Calculated properties

reaction RuO(PhEt)* → RuO* + PhEt* on Ru(10-15), PhEt: ethylbenzene
functional: rev-vdW-DF2
remark: the barrier may be too low, as DFT didn't follow the whole path
transition-state Ru–C bond length for the bond being broken: 2.66 angstrom
imaginary frequency of the transition state (magnitude, rigid slab): 62 cm-1
net Bader charge on the adsorbate in the activated complex: -0.87 e
ZPE correction to E_a,fwd: 0.00 eV